- free-standing Hf0.5Zr0.5O2 slab (parent phase: tetragonal P42/nmc, orientation: (101), cation layers: 6), indexed on a 3.6 × 3.6 × 5.2 Å cell, Hf and Zr in alternate planes, with 2 H2O taken up on each face, doped with 2 La for Hf and 1 O vacancy per 45 Å² cell, dopants in the middle layers: one-shot HSE06 on r2SCAN+rVV10 orbitals and geometries (remark: not checked against measurements; the doped film is only metastable; sensitive to the arrangement of H; the k-mesh can miss a band edge) ionisation energy (face with the higher vacuum level before doping) 7.62 eV, ionisation energy (face with the lower vacuum level before doping) 7.36 eV, electron affinity (face with the higher vacuum level before doping) 2.34 eV, electron affinity (face with the lower vacuum level before doping) 2.08 eV, computed band gap (counting any surface states) 5.28 eV
- a free-standing (-111) film of 6 cation layers cut from monoclinic (P21/c) ZrO2, with 2 H2O taken up on each face, doped with 2 La for Zr and 1 O vacancy per 44 Å² cell, dopants in the second cation layer: r2SCAN+rVV10 (remark: not checked against measurements; sensitive to the arrangement of H; the k-mesh can miss a band edge) ionisation energy (face near the dopants) 6.14 eV, ionisation energy (far face) 6.55 eV, electron affinity (face near the dopants) 2.00 eV, electron affinity (far face) 2.41 eV, computed band gap (counting any surface states) 4.14 eV
- (110)-cut slab of alpha-PbO2-type TiO2 (Pbcn) with 4 cationic layers and vacuum on both sides, indexed on a 4.5 × 5.5 × 4.9 Å cell, with 3 H2O taken up on each face per 35 Å² cell: r2SCAN+rVV10 (remark: not checked against measurements; some molecules are loosely bound and turn easily; sensitive to the arrangement of H; the k-mesh can miss a band edge) ionisation energy (face with the higher vacuum level) 7.33 eV, ionisation energy (face with the lower vacuum level) 6.93 eV, electron affinity (face with the higher vacuum level) 4.13 eV, electron affinity (face with the lower vacuum level) 3.73 eV, computed band gap (counting any surface states) 3.20 eV
- a free-standing (110) film of 6 cation layers cut from rutile (P42/mnm) TiO2, 2×1 cell, bare, doped with 2 Sm for Ti and 1 O vacancy per 38 Å² cell, dopants in the outermost cation layer: one-shot HSE06 on r2SCAN+rVV10 orbitals and geometries (remark: not checked against measurements; includes a lasting rearrangement of the host; the k-mesh can miss a band edge; 4f levels left out) ionisation energy (face near the dopants) 7.87 eV, ionisation energy (far face) 8.26 eV
- a free-standing (010) film of 6 cation layers cut from polar orthorhombic (Pca21) ZrO2, polar axis c, 2×1 cell, bare, doped with 1 Si for Zr per 54 Å² cell, dopants in the middle layers: one-shot HSE06 on r2SCAN+rVV10 orbitals and geometries (remark: not checked against measurements; the k-mesh can miss a band edge) ionisation energy (face with the higher vacuum level) 8.81 eV, ionisation energy (face with the lower vacuum level) 8.72 eV, electron affinity (face with the higher vacuum level) 3.86 eV, electron affinity (face with the lower vacuum level) 3.77 eV, computed band gap (counting any surface states) 4.95 eV
- a free-standing (11-20) film of 4 cation layers cut from α (corundum, R-3c) Ga2O3, indexed on a 5.0 × 5.0 × 13.4 Å cell, bare: r2SCAN+rVV10 (remark: the same calculation in HSE06 missed its lab check; the k-mesh can miss a band edge) ionisation energy (from the bulk band edge, mean of both faces) 8.35 eV
- slab model of the orthorhombic Pca21 HfO2 (001) surface (free-standing, 6 cation layers), polar axis c, with 3 H2O taken up on each face per 26 Å² cell, faces named by its polarization as cut: r2SCAN+rVV10 (remark: not checked against measurements; the film left that phase as it relaxed, and what it became depends on the search; some molecules are loosely bound and turn easily; sensitive to the arrangement of H; the k-mesh can miss a band edge) ionisation energy (polarization's negative face) 4.91 eV, electron affinity (polarization's negative face) 0.69 eV
- free-standing Hf0.5Zr0.5O2 slab (parent phase: tetragonal P42/nmc, orientation: (101), cation layers: 6), indexed on a 3.6 × 3.6 × 5.2 Å cell, Hf and Zr in alternate planes, with 2 H2O taken up on each face, doped with 1 Si for Hf per 45 Å² cell, dopants in the middle layers: one-shot HSE06 on r2SCAN+rVV10 orbitals and geometries (remark: not checked against measurements; sensitive to the arrangement of H; the k-mesh can miss a band edge) ionisation energy (face with the higher vacuum level before doping) 7.64 eV, ionisation energy (face with the lower vacuum level before doping) 7.42 eV, electron affinity (face with the higher vacuum level before doping) 1.98 eV, electron affinity (face with the lower vacuum level before doping) 1.76 eV, computed band gap (counting any surface states) 5.66 eV